vdW-DF-cx run on HfRuSi(010) slab [Pnma], t_film = 8.1 Å (remark: doubtful: it includes the strain energy of another functional's geometry) finished: surface formation energy = 2.88 J m-2
WC run on RhAl₈(100) slab [I4/mmm], t_film = 12.6 Å (remark: doubtful: it includes the strain energy of another functional's geometry) finished: surface formation energy = 1.23 J m-2
PET-OMat-S (machine-learned potential) run on ZrAuZn2 [F-43m], (110) surface, 4.5 Å film finished: surface formation energy = 1.08 J m-2
PET-OMat-S (machine-learned potential) run on Fe7Pt6 [R-3m], (10-11) surface, 4.1 Å film finished: surface formation energy = 1.91 J m-2
PBEsol run on Sc4GeTe4 [C2/m], (110) surface, 15.1 Å film finished: surface formation energy = 1.10 J m-2
HSE06 run on MgFeRhPt(110) slab [F4̄3m], t_film = 6.4 Å (remark: doubtful: it includes the strain energy of another functional's geometry) finished: surface formation energy = 1.71 J m-2
HSE06 run on BeTl2SiTe4 [I-42m], (100) surface, 12.5 Å film finished: surface formation energy = 0.14 J m-2
r2SCAN run on ZrNbN(100) slab [P4/nmm], t_film = 6.6 Å finished: surface formation energy = 2.45 J m-2
HSE06 run on Hf2ZrIrAu2Al3 [Amm2], (010) surface, 11.6 Å film (remark: doubtful: it includes the strain energy of another functional's geometry) finished: surface formation energy = 1.98 J m-2
HSE06 run on V₅Mo₃(110) slab [P4/mmm], t_film = 4.3 Å (remark: doubtful: it includes the strain energy of another functional's geometry) finished: surface formation energy = 2.93 J m-2
SevenNet-0 (machine-learned potential) run on Mg₅Rh₆Si(010) slab [Cmmm], t_film = 19.3 Å finished: surface formation energy = 1.76 J m-2
PBEsol run on Pt₄CuAl₃(100) slab [Fmmm], t_film = 9.9 Å finished: surface formation energy = 1.92 J m-2
PET-MAD-S 1.6 (machine-learned potential) run on Pd3Au3Cu2 [Immm], (100) surface, 5.9 Å film finished: surface formation energy = 1.52 J m-2
PBEsol run on SrZnO₂(101̄0) slab [P3₁21], t_film = 6.5 Å finished: surface formation energy = 0.97 J m-2
LDA run on Co₂Ni(100) slab [I4/mmm], t_film = 3.7 Å (remark: doubtful: it includes the strain energy of another functional's geometry) finished: surface formation energy = 3.35 J m-2
PBEsol run on HfTiNbN₃(112̄0) slab [P3m1], t_film = 6.2 Å finished: surface formation energy = 2.77 J m-2
r2SCAN run on Ti₃W₃Al₂(101̄0) slab [R32], t_film = 8.2 Å finished: surface formation energy = 2.38 J m-2
HSE06 run on Ag₅Se₂S(100) slab [Imm2], t_film = 10.9 Å (remark: doubtful: it includes the strain energy of another functional's geometry) finished: surface formation energy = 0.23 J m-2
BEEF-vdW run on Li2BaGeO4 [I-42m], (100) surface, 10.8 Å film (remark: doubtful: it includes the strain energy of another functional's geometry) finished: surface formation energy = 0.78 J m-2
MACE-MPA-0 (machine-learned potential) run on CoPdP(100) slab [P4/nmm], t_film = 8.9 Å finished: surface formation energy = 1.53 J m-2
r2SCAN+SOC run on HgZn₂Te₃(010) slab [Cc], t_film = 13.2 Å (remark: doubtful: it includes the strain energy of another functional's geometry) finished: surface formation energy = 0.23 J m-2
SevenNet-0 (machine-learned potential) run on RuCo₂Ag(112̄0) slab [P3m1], t_film = 3.9 Å finished: surface formation energy = 1.87 J m-2
MS-B86bl run on MgScRhPt(110) slab [F4̄3m], t_film = 8.9 Å (remark: doubtful: it includes the strain energy of another functional's geometry) finished: surface formation energy = 1.52 J m-2
PBEsol+D3 run on Ca₃SiO₄Br₂(010) slab [P1̄], t_film = 14.6 Å (remark: doubtful: it includes the strain energy of another functional's geometry) finished: surface formation energy = 0.72 J m-2
r2SCAN+D3(BJ) run on Lu2Ge2O7 [C2/m], (110) surface, 16.1 Å film finished: surface formation energy = 1.22 J m-2
rev-vdW-DF2 run on Cs₂MgCl₄(001) slab [I4/mmm], t_film = 8.4 Å (remark: doubtful: it includes the strain energy of another functional's geometry) finished: surface formation energy = 0.14 J m-2
r2SCAN+SOC run on Ba₆Mg₂In(100) slab [Fmmm], t_film = 6.1 Å (remark: doubtful: it includes the strain energy of another functional's geometry) finished: surface formation energy = 0.37 J m-2
rMS-RPBEl run on AgSbS₂(100) slab [P4mm], t_film = 8.2 Å finished: surface formation energy = 0.07 J m-2
r2SCAN run on Sr₃Cu₄Al₂(110) slab [C2/m], t_film = 8.0 Å finished: surface formation energy = 0.96 J m-2
r2SCAN+SOC run on Y2Sc2AlN5 [C2/m], (100) surface, 4.7 Å film finished: surface formation energy = 3.13 J m-2
HSE06 run on CoNiCu₆(112̄0) slab [P3m1], t_film = 5.0 Å (remark: doubtful: it includes the strain energy of another functional's geometry) finished: surface formation energy = 1.57 J m-2
PBEsol run on In₃PAs₂(101̄0) slab [P3̄m1], t_film = 13.7 Å finished: surface formation energy = 0.76 J m-2